- reaction Al(iPr-amd)* → Al* + iPr-amd* on Al/Cu-terminated θ-CuAl2(101), iPr-amd: N,N'-diisopropylacetamidinate: harmonic transition-state theory on RPBE//rev-vdW-DF2 (remark: the saddle has no imaginary mode on a rigid slab; the surface itself rearranges) log10(kf/s⁻¹) at 200 °C 3.2, log10(kf/s⁻¹) at 300 °C 4.7, log10(kf/s⁻¹) at 400 °C 5.7, log10(k_rev/s⁻¹) at 300 °C, per site at unit coverages 11.2
- H-transfer step from adsorbed CH2CH2CO to the Ir(100) surface, CH2CH2CO* → CHCH2CO* + H*: harmonic transition-state theory on RPBE//rev-vdW-DF2 log10(kf/s⁻¹) at 200 °C 11.3, log10(kf/s⁻¹) at 300 °C 11.7, log10(kf/s⁻¹) at 400 °C 12.1, log10(k_rev/s⁻¹) at 300 °C, per site at unit coverages 7.8
- CH3OH(ads) → CH3O(ads) + H(ads) on Ru(0001) with 1.3 nm⁻² of preadsorbed hexafluoroacetylacetonate, 1.59 nm² cell, hfac: hexafluoroacetylacetonate: harmonic transition-state theory on optB88-vdW//rev-vdW-DF2 (remark: the same calculation in rev-vdW-DF2 missed its lab check on clean surfaces' barriers; the barrier may be too high, as the path starts above the reactants' lowest state) log10(kf/s⁻¹) at 200 °C 3.4, log10(kf/s⁻¹) at 300 °C 5.3, log10(kf/s⁻¹) at 400 °C 6.6, log10(k_rev/s⁻¹) at 300 °C, per site at unit coverages 0.5
- reaction Rh(EtCp)* + O* → Rh* + cyclo[C(CH2CH3)CH(O)CHCHCH]* on Rh(100): harmonic transition-state theory on r²SCAN+rVV10//rev-vdW-DF2 (remark: the same calculation in rev-vdW-DF2 missed its lab check on barriers; the saddle is only one stage's, and another may be higher; DFT didn't follow the whole path) log10 of the site-normalized forward rate constant in s⁻¹ at unit coverages, 200 °C -8.5, log10 of the site-normalized forward rate constant in s⁻¹ at unit coverages, 300 °C -4.9, log10 of the site-normalized forward rate constant in s⁻¹ at unit coverages, 400 °C -2.4, log10(k_rev/s⁻¹) at 300 °C, per site at unit coverages 0.8
- reaction cyclo[CH(SiI2)CHCHCHCH]* → cyclo[CH(SiI)CHCHCHCH]* + I* on Mo/Si-terminated tetragonal MoSi2(110): harmonic transition-state theory on r²SCAN+rVV10//rev-vdW-DF2 (remark: the same calculation in rev-vdW-DF2 missed its lab check on barriers; the saddle has no imaginary mode on a rigid slab) log10(kf/s⁻¹) at 200 °C 6.5, log10(kf/s⁻¹) at 300 °C 7.5, log10(kf/s⁻¹) at 400 °C 8.2, log10(k_rev/s⁻¹) at 300 °C, per site at unit coverages 5.8
- the reaction MoCl4* → MoCl3* + Cl* on Mo(321) precovered with 10.8 O per nm², 1.11 nm² cell: harmonic transition-state theory on rev-vdW-DF2 (remark: this method missed its lab check on clean surfaces' barriers; the layer rearranges into a higher form than its reference, and a lower one may exist; it may split as it lands; may be too fast, as any rise to the separated fragments isn't counted) log10(kf/s⁻¹) at 200 °C 8.9, log10(kf/s⁻¹) at 300 °C 9.6, log10(kf/s⁻¹) at 400 °C 10.1
- dissociation of adsorbed SiFCH3 into adsorbed SiCH3 and F on Ni/Si-terminated NiSi(010) (b < a < c setting): harmonic transition-state theory on optB88-vdW//rev-vdW-DF2 (remark: the same calculation in rev-vdW-DF2 missed its lab check on barriers) log10(kf/s⁻¹) at 200 °C 9.6, log10(kf/s⁻¹) at 300 °C 10.1, log10(kf/s⁻¹) at 400 °C 10.4, log10(k_rev/s⁻¹) at 300 °C, per site at unit coverages 7.1
- the reaction CH3CH(CH3)NCCH3* → CH3C(CH3)NCCH3* + H* on Al-terminated Ni2Al3(10-11): harmonic transition-state theory on r²SCAN+rVV10//rev-vdW-DF2 (remark: the same calculation in rev-vdW-DF2 missed its lab check on barriers) log10(kf/s⁻¹) at 200 °C 1.3, log10(kf/s⁻¹) at 300 °C 3.4, log10(kf/s⁻¹) at 400 °C 4.9, log10(k_rev/s⁻¹) at 300 °C, per site at unit coverages 6.0
- the reaction SiH3Cl* → SiH2Cl* + H* on Si-terminated NbSi2(10-12) precovered with 5.2 I per nm², 1.53 nm² cell: harmonic transition-state theory on RPBE//rev-vdW-DF2 (remark: the saddle has no imaginary mode on a rigid slab; the layer rearranges into a higher form than its reference, and a lower one may exist; getting through the layer probably has a higher barrier; the reactant is unbound in this method, so this means little) log10(kf/s⁻¹) at 200 °C 9.3, log10(kf/s⁻¹) at 300 °C 9.6, log10(kf/s⁻¹) at 400 °C 9.8
- cleavage of SiCl4* into SiCl3* + Cl* on a CoSi2(111) slab terminated by Si and pre-covered by 6.3 CH2CHCH2 per nm², surface cell area 1.12 nm²: harmonic transition-state theory on RPBE//rev-vdW-DF2 (remark: the surface itself rearranges; the barrier may be too high, as the path starts above the reactants' lowest state; the layer rearranges into a higher form than its reference, and a lower one may exist; the search may have missed a lower arrangement of the layer; the barrier may be too low, as DFT didn't follow the whole path; may be too fast, as any rise to the separated fragments isn't counted; the reactant is unbound in this method, so this means little) log10(kf/s⁻¹) at 200 °C -20.1, log10(kf/s⁻¹) at 300 °C -14.4, log10(kf/s⁻¹) at 400 °C -10.3
- reaction H2O* + O* → 2 OH* on Al/Cu-terminated η2-CuAl(001) (axes b < c < a): harmonic transition-state theory on optB88-vdW//rev-vdW-DF2 (remark: the same calculation in rev-vdW-DF2 missed its lab check on barriers) log10 of the site-normalized forward rate constant in s⁻¹ at unit coverages, 200 °C 11.3, log10 of the site-normalized forward rate constant in s⁻¹ at unit coverages, 300 °C 11.5, log10 of the site-normalized forward rate constant in s⁻¹ at unit coverages, 400 °C 11.7, log10(k_rev/s⁻¹) at 300 °C, per site at unit coverages 4.2
- the reaction Ni(CH2CHCH2)(Cp)* → Ni(CH2CHCH2)* + (Cp)* on Si-terminated NiSi2(111) precovered with 5.2 CH3 per nm², 1.15 nm² cell: harmonic transition-state theory on optB88-vdW//rev-vdW-DF2 (remark: the same calculation in rev-vdW-DF2 missed its lab check on clean surfaces' barriers; DFT didn't follow the whole path; may be too fast, as any rise to the separated fragments isn't counted) log10(kf/s⁻¹) at 200 °C 7.3, log10(kf/s⁻¹) at 300 °C 8.5, log10(kf/s⁻¹) at 400 °C 9.3, log10(sr) at 300 °C, with sr the reactive sticking coefficient without blocking by the layer -3.3
- BH2N(C(CH3)(NCH3))(CH3)* → Me-amd* + BH2* on the Ni(111) surface, Me-amd: N,N'-dimethylacetamidinate: harmonic transition-state theory on rev-vdW-DF2 (remark: this method missed its lab check on barriers; a lower, chelated state may have been missed) log10(kf/s⁻¹) at 200 °C 4.5, log10(kf/s⁻¹) at 300 °C 6.1, log10(kf/s⁻¹) at 400 °C 7.2
- reaction Co(acac)3* → Co(CH3C(O)CHC(CH2)O)(acac)2* + H* on Co/Si-terminated CoSi(100) precovered with 1.3 acac per nm², 1.56 nm² cell, acac: acetylacetonate: harmonic transition-state theory on r²SCAN+rVV10//rev-vdW-DF2 (remark: the same calculation in rev-vdW-DF2 missed its lab check on clean surfaces' barriers; the slab's lower magnetic state isn't used; may be too fast, as any rise to the separated fragments isn't counted) log10(kf/s⁻¹) at 200 °C 5.0, log10(kf/s⁻¹) at 300 °C 5.7, log10(kf/s⁻¹) at 400 °C 6.2
- the reaction SiOCH(CH3)2* → CH3CH(CH3)O* + Si* on Si/Ti-terminated C54-TiSi2(131) (axes a < b < c): harmonic transition-state theory on optB88-vdW//rev-vdW-DF2 (remark: the same calculation in rev-vdW-DF2 missed its lab check on barriers) log10(kf/s⁻¹) at 200 °C 11.9, log10(kf/s⁻¹) at 300 °C 12.1, log10(kf/s⁻¹) at 400 °C 12.2, log10(k_rev/s⁻¹) at 300 °C, per site at unit coverages 7.7
- reaction Hf(cyclo[CCHCHCHCH])(NH)Cl* → Hf(NH)Cl* + cyclo[CCHCHCHCH]* on Hf/N-terminated HfN(100): harmonic transition-state theory on RPBE//rev-vdW-DF2 (remark: the saddle has no imaginary mode on a rigid slab; a much lower path may exist; DFT didn't follow the whole path) log10(kf/s⁻¹) at 200 °C -12.0, log10(kf/s⁻¹) at 300 °C -7.6, log10(kf/s⁻¹) at 400 °C -4.4, log10(k_rev/s⁻¹) at 300 °C, per site at unit coverages 2.7